crystal	method	signed vertical distance of Zn above the clean slab's top atoms [Å]	shift of Zn from its lattice site [Å]	nearest-neighbor Zn–Ru distance [Å]	nearest-neighbor Zn–Al distance [Å]	Zn Bader charge [e]	maximum atomic displacement d<sub>max</sub> in the host [Å]
Zn substituting for one Al atom at a depth of 2.1 Å in Al/Ru-terminated RuAl(110)	rev-vdW-DF2	-2.11	0.01	2.59	2.97	0.26	0.04